Calculated properties

At the GGA-PBEsol level, LaScPd<sub>2</sub> (P4/mmm, #123) shows a (ρλ)_ab of 7.801 10⁻¹⁶ Ω m² and a ρλ along the c-axis of 11.07 10⁻¹⁶ Ω m².
According to GGA-PBEsol, AlVO<sub>4</sub> (F-43m, #216) has a lowest ω<sub>opt</sub>(Γ) (< 0 if imaginary) of 12.13 1/cm.